Calculated properties

Q: What does transition-state theory on rev-vdW-DF2//r2SCAN+rVV10 give for the reaction O-H* + SnMe4 → O-SnMe3* + CH4 (first ligand exchange) on a-InGaZnO4 (6.9 OH/nm²) (1.16 nm² cell) (remark: r2SCAN+rVV10 missed its lab check on barriers; one patch of a glass that a learned potential made)?
A: The lg(k/s⁻¹) for passage over the barrier from the adsorbed state at 100 °C is -0.3, the lg(k/s⁻¹) for passage over the barrier from the adsorbed state at 200 °C is 2.4, the lg(k/s⁻¹) for passage over the barrier from the adsorbed state at 300 °C is 4.1 and the lg(k/s⁻¹) for passage over the barrier from the adsorbed state at 400 °C is 5.4.

Q: What does ωB97M-V//r2SCAN+rVV10 give for the reaction O-H* + Zr(NMe2)4 → O-Zr(NMe2)3* + HNMe2 (first ligand exchange) on hydroxylated ZrO2 (monoclinic) (001), 7.5 bridging OH/nm^2 (1.07 nm² cell) (remark: not checked against measurements; other bonds change too)?
A: The reaction energy ΔE, separated reactants → separated products is -3.05 eV and the reaction energy from separated reactants to adsorbed products, before desorption is -3.05 eV.

Task: estimate the HSE06 on r2SCAN geometries result for molybdenum interstitial in amorphous TiO2 (charge +6, mean over cells) (remark: not checked against measurements; a learned potential made the glass; a saddle is unconfirmed; a lower path may be missing).
Answer: energy barrier to migrate 10 Å from the most stable site 6.12 eV

Task: estimate the harmonic transition-state theory on optB88-vdW//rev-vdW-DF2 result for the decomposition of adsorbed Zn(C2H5)(hfac) to adsorbed Zn(C2H5) and adsorbed hfac on Rh(111) (hfac: hexafluoroacetylacetonate) (remark: the same calculation in rev-vdW-DF2 missed its lab check on barriers).
Answer: log10 k_fwd (s⁻¹) at 200 °C 10.8, log10 k_fwd (s⁻¹) at 300 °C 11.2, log10 k_fwd (s⁻¹) at 400 °C 11.5, log10 k_b (s⁻¹ per site, unit coverages) at 300 °C 11.7 and log10 of the reaction probability per incident gas molecule at 300 °C 0.0

Q: What does optB88-vdW//rev-vdW-DF2 give for atomic H adsorbed on Mo(110) precovered with 1.7 C6H6 per nm² (1.75 nm² cell) (remark: the same calculation in rev-vdW-DF2 missed its lab check on clean surfaces)?
A: The formation energy E_f with respect to gaseous H2 is -0.69 eV.

Q: What does r²SCAN give for a vacancy of N in beta-Si3N4 (P63/m) (charge -3, on the N site with 3 Si at 1.73 to 1.74 Å, atom: N with 3 Si at 1.67 to 1.87 Å, 3.0 Å from the defect) (remark: the vacancy's electrons may be shared out unevenly)?
A: The N Bader charge q (ground state) is -2.32 e and the defect-induced change in the Bader charge on nitrogen is -0.01 e.

Task: estimate the transition-state theory on rev-vdW-DF2//r2SCAN+rVV10 result for the reaction O-H* + MoO2Cl2 → O-MoO2Cl* + HCl at a full inhibitor layer of (dimethylamino)trimethylsilane (bound by SiMe3(NMe2) + H* → SiC3H9* + C2H7N; 2.5 per nm²), less one molecule per cell, on a-HfO2 (6.7 OH/nm²) (1.19 nm² cell, gas at 10 Pa) (remark: not checked against measurements; one patch of a glass that a learned potential made; with estimated vibrations).
Answer: Arrhenius activation energy of the reaction from the adsorbed state at 400 °C 0.68 eV, log10 of the rate constant from the adsorbed state in s⁻¹ at 400 °C 8.1, log10 k_r (reverse reaction, k_r in s⁻¹) at 400 °C 9.4 and log10 of the reactive sticking coefficient at 400 °C -1.6

Task: estimate the RPBE//r2SCAN+rVV10 result for TiN(100), bare before modification, with each of 1.4 N per nm² replaced by 2 O (0.71 nm² cell) (remark: a rebuilt layer, which a real surface needn't reach).
Answer: work function (WF) 3.90 eV and modification-induced work function change, ΔΦ 1.26 eV

Q: What does r2SCAN molecular dynamics give for the recoil ejection of H from the surface of α-cristobalite SiO2(101) with 4.9 single silanols per nm² (kick along the outward normal to the H atom, which has 1 H-O bond to the surface and is outermost, 1.63 nm² cell at 0 K, one trajectory after a recoil of 7.426 eV)?
A: The net upward shift of the hydrogen atom 1.46 fs into the trajectory is 0.54 Å, the net upward shift of the hydrogen atom 3.12 fs into the trajectory is 1.05 Å, the net upward shift of the hydrogen atom 5.22 fs into the trajectory is 1.51 Å, the net upward shift of the hydrogen atom 9.16 fs into the trajectory is 2.02 Å and the net upward shift of the hydrogen atom 14.97 fs into the trajectory is 2.50 Å.

Q: What does r2SCAN+rVV10 give for a neutral Si atom on Ge's site in H-covered Ge(111) (1.25 nm² cell)?
A: The ⟨d(Si–host)⟩ for the bonds of Si in the top atomic layer is 2.40 Å, the mean Si–host bond length d_avg at a site in the second atomic layer is 2.40 Å, the mean Si–host bond length d_avg at a site in the third atomic layer is 2.41 Å, the mean length of the Si atom's bonds to the host (in the fourth atomic layer) is 2.41 Å and the mean length of the Si atom's bonds to the host (in the eighth atomic layer) is 2.41 Å.

Q: What does r2SCAN+rVV10 give for CH4 on clean Al(111) (coverage 0.91 per nm², intact) (remark: some Bader basins are ill defined)?
A: The total Bader charge summed over the adsorbate atoms, net of nuclear charge is -0.02 e.

Task: estimate the GGA-PBEsol result for the [-12-10] step on the (10-10) surface of hexagonal elemental ruthenium (No. 194) (unreconstructed, terrace ending in a close pair of planes, one layer high, from the vicinal (20-21) surface with terraces 8.5 Å wide, lowest-energy edge termination in PBEsol, whose least coordinated atom is Ru with 8 neighbours, for the Ru atom with 9 neighbours within 3.15 Å).
Answer: outward displacement from the bulk position normal to the vicinal surface -0.05 Å, average bond length change relative to bulk -0.9 % and centre of gravity of the occupied d states referenced to the Fermi energy -2.77 eV

Q: What does CCSD(T)//ωB97X-D3(BJ) give for the gas-phase ion-pair formation e⁻ + SOF4 → SF4⁺ + O⁻ + e⁻ (remark: not checked against measurements)?
A: The 0 K thermochemical limit for the reaction is 14.08 eV.

Task: estimate the scalar-relativistic r2SCAN result for an isolated neutral Te–Au atom pair (lowest electronic state found).
Answer: HOMO level at 0.4 Å separation -3.90 eV, HOMO level at 0.45 Å separation -2.85 eV, HOMO level at 0.5 Å separation -2.62 eV, HOMO level at 0.6 Å separation -3.41 eV, HOMO level at 0.7 Å separation -2.52 eV and HOMO level at 0.8 Å separation -1.77 eV

Q: What does transition-state theory with Eckart tunneling on ωB97M-V//ωB97X-D3(BJ) give for the gas-phase abstraction reaction of TiBr4 with CH3 to give TiBr3 and CH3Br (remark: not checked against measurements)?
A: The log10 of the high-pressure-limit rate constant (cm³ molecule⁻¹ s⁻¹) at 100 °C is -16.2, the log10 of the high-pressure-limit rate constant (cm³ molecule⁻¹ s⁻¹) at 200 °C is -15.3, the log10 of the high-pressure-limit rate constant (cm³ molecule⁻¹ s⁻¹) at 300 °C is -14.7 and the log10 of the high-pressure-limit rate constant (cm³ molecule⁻¹ s⁻¹) at 400 °C is -14.2.

Q: What does CCSD(T)//ωB97X-D3(BJ) give for the gas-phase dissociative electron attachment e⁻ + CuMe → Cu + CH3⁻ (remark: not checked against measurements)?
A: The 0 K thermochemical limit for the reaction is 2.44 eV.

Q: What does HISS give for oxygen vacancy (V_O) close to the interface between amorphous SiO2 and amorphous InGaZnO4 (model 2) (2.9 Å into the amorphous SiO2 from interface 1, at a site bonded to 2 Si, Fermi level at the VBM of amorphous InGaZnO4, against O2 molecules) (remark: one site in one model; includes a wider rearrangement of the stack; not converged with the cell's size; not checked against measurements)?
A: The formation energy, charge state +2 is -1.84 eV.

Q: What does ωB97M-V/SMD//B3LYP-D4 give for aq. Br2 oxidation of Ga(OH)2(H2O)-PH2 (Ga-P bond, GaP cluster model) (3 further explicit waters, etchant at 1 mol/L, multistep oxidation) (remark: this method missed its lab check; no saddle was found, so a constrained structure stands in for it; includes the metal's uptake of water; the metal may hold too few waters)?
A: The free energy of the second transition state (formation of the P–Br bond) relative to the isolated reactants at 25 °C is -135.4 kJ mol⁻¹.

Q: What does r2SCAN ΔSCF on r2SCAN+rVV10 geometries give for a C atom (in C4H10AlO; bonded to H, O and 2 C) of reacted AlMe2(OiPr) (split into C4H10AlO (on Si) and CH3 (on Si)) on adsorbate-free Si(100) with buckled Si-Si dimers in a p(2×2) arrangement (coverage 0.85 per nm²) (remark: not checked against measurements; other products may be lower; less sure, as electrons probably drifted into a level that the hole pulls down)?
A: The C 1s XPS chemical shift vs. C bonded to H, O and 2 C in gaseous dimethylaluminium isopropoxide is 0.35 eV and the final-state (screening) part of the C 1s shift (relative to C bonded to H, O and 2 C in gaseous AlMe2(OiPr)) is -1.79 eV.

Task: estimate the harmonic transition-state theory on r2SCAN+rVV10//rev-vdW-DF2 result for the surface step CHCHCHCHCH* + O* → CHCHCHCHC* + OH* on the (0001) face of cobalt (remark: the same calculation in rev-vdW-DF2 missed its lab check on barriers).
Answer: lg(k_f/s⁻¹) at 200 °C, site-normalised, unit coverages 1.2, lg(k_f/s⁻¹) at 300 °C, site-normalised, unit coverages 3.3, lg(k_f/s⁻¹) at 400 °C, site-normalised, unit coverages 4.8 and log10 k_b (s⁻¹ per site, unit coverages) at 300 °C 5.3

Q: What does r2SCAN with HSE06 band edges give for H incorporated on the C sublattice in monoclinic tetraboron carbide (No. 8) (on the 2a site with 4 B neighbours at a mean 1.56 Å, with the pure elements as reservoirs) (remark: not checked against measurements)?
A: The defect formation enthalpy with the Fermi energy at midgap is 1.85 eV and the q minimizing the formation energy E_f(q) at E_F = E_g/2 above the VBM is -1 e.

Task: estimate the TASK on r2SCAN geometries result for SiGe (F-43m) with N on 6.25% of the Si sites (1.5×10²¹ cm⁻³) (ordered alloy, periodic array of neutral dopants, at the undoped r2SCAN lattice, no spin-orbit coupling) (remark: not checked against measurements).
Answer: conduction valley offset ΔE_L from the band edge (undoped host) 0.541 eV

Q: What does RPBE ΔSCF on r2SCAN+rVV10 geometries give for a Ge atom (in ClGe; bonded to Cl, and to 3 Ir of the surface) of reacted GeCl4 (split into ClGe (on Ir) and 3 × Cl (on Ir)) on Ir(111), with a quarter layer of O in fcc hollows (2×2) (coverage 0.98 per nm²) (remark: not checked against measurements; a 3p hole stands in for the 3d one; other products may be lower)?
A: The E_B(Ge 3d5/2) + Φ(adsorbate-free surface) − E_B(Ge 3d5/2 of Ge bonded to 4 Cl in gas-phase GeCl4) is -4.11 eV.

Q: What does r2SCAN ΔSCF on r2SCAN+rVV10 geometries give for a C atom (bonded to N and 3 C) of intact adsorbed tBuNH2 on clean RuAl(110) surface (coverage 1.00 per nm²) (remark: not checked against measurements; the hole is probably overscreened in this small cell)?
A: The core-level C 1s binding-energy shift (relative to C bonded to N and 3 C in gaseous tBuNH2, after adding the adsorbate-free surface's work function) is -0.18 eV and the final-state (screening) part of the C 1s shift (relative to C bonded to N and 3 C in gaseous tBuNH2, after adding the adsorbate-free surface's work function) is -1.93 eV.